DFT results

Zn₂SnSiAs₄ (I4̄2m), (001) plane strained biaxially by -1.6%; GGA-PBEsol; volume: 22.6 Å^3/atom
Hf3ScTi4P4 (I4mm); r²SCAN; density of states N(E) averaged over approximately E_F ± 0.4 eV: 0.512 states/eV per atom
TiPt₂Se₅Te (Cm), under 3 GPa pressure; r2SCAN+D3(BJ); density of states N(E) averaged over approximately E_F ± 0.2 eV: 0.147 states/eV per atom
SnSi5Ge4 (Imm2); SCAN; theoretical electronic band gap: 0.58 eV
intermetallic HfNiCuIn (F4̄3m); MS1; theoretical electronic band gap: 0.00 eV
Zn₈S₆TeSe (Pm); r²SCAN; average nearest-neighbor distance at the 4-coordinate Zn site: 2.391 Å
LiSb₃O₄Br₂ (Amm2); GGA-PBEsol (remark: without LO-TO splitting); ω_max(Γ): 537 cm⁻¹
TaNbN₂ (tantalum niobium nitride) (P6̄2m); PET-OMAD-S (machine-learned potential); isotropic shear modulus μ (Hill approximation): 195.6 GPa; Young's modulus (Voigt–Reuss–Hill average): 484.1 GPa; stiffness matrix element C11: 539.7 GPa; stiffness matrix element C12: 180.3 GPa; stiffness matrix element C13: 159.6 GPa; stiffness matrix element C33: 703.3 GPa
intermetallic MoPd₂ (Immm); r²SCAN; volume: 14.9 Å^3/atom
CaAgTeI (R-3m); vdW-DF3-opt1; electron band mass: 0.26 m_e
intermetallic WRu₄Al₃ (I4/mmm), uniaxially strained by -2.25% along [100], zero transverse strain; GGA-PBEsol (remark: without LO-TO splitting); ω_max(Γ): 383 cm⁻¹
CO2 (R-3m), at 3 GPa; HSE06+D3; theoretical electronic band gap: 8.60 eV